Simulation summary

At the SevenNet-l3i5+D3(BJ) (machine-learned potential) level, Sn replacing B (SnB) in Be2H4BNO3F2 in R3 (1 in 4) shows a substitutional energy of 4.87 eV.
At the BEEF-vdW level, NiSrSi2 in R3m shows a near-Fermi-level density of states (DOS, window half-width ≈ 0.4 eV) of 0.355 states/eV per atom.
At the PBEsol+SOC level, Heusler AlRu2Nb shows a near-Fermi-level density of states (DOS, window half-width ≈ 0.4 eV) of 0.136 states/eV per atom.
According to DFT-PBEsol, neutral Te on the Si site (TeSi) (site 1 of 2) in La5Si2Te in Fmmm (32-atom cell) has a near-Fermi-level density of states (DOS, window half-width ≈ 0.4 eV) of 1.174 states/eV per atom.
According to DFT-HSE06, a neutral Zn vacancy (VZn) in Cr2ZnTe4 in Fd-3m (28-atom cell) has a near-Fermi-level density of states (DOS, window half-width ≈ 0.4 eV) of 0.223 states/eV per atom, a spin polarization P close to the Fermi level of 28.31 %, a net spin magnetic moment per cell of 22.8 Bohr magnetons and a largest atomic spin magnetic moment of 3.412 Bohr magnetons.
According to DFT-r2SCAN, CoRhP in P4/nmm has a near-Fermi-level density of states (DOS, window half-width ≈ 0.4 eV) of 0.785 states/eV per atom.
According to DFT-r2SCAN, the (100) surface plane of SnIn4Te5 in I4/mmm (6.6 Å film) has a near-Fermi-level density of states (DOS, window half-width ≈ 0.2 eV) of 0.378 states/eV per atom.
At the DFT-r2SCAN level, Ge substituting for Al (site 3 of 4) in Al4NP3 in Cm (1 in 16) shows a unit-cell parameter a of 12.18 angstrom, a b lattice parameter of 3.677 angstrom, a unit-cell edge length c of 6.383 angstrom, an average nearest-neighbor distance at the doped site of 2.015 angstrom and a change in cell volume per atom of 0.191 %.